LDA predicts that In3Sn2 in Fmmm (+0.8% biaxial strain in the (001) plane) has a DOS within ~0.2 eV of E_F of 0.497 states/eV per atom and an average of the two in-plane principal stresses (tension taken as positive) of 0.273 GPa.

vdW-DF gives Ti4HfCN4 in R3m (uniaxial strain ε = +2% along [11-20]) a DOS within ~0.2 eV of E_F of 0.399 states/eV per atom.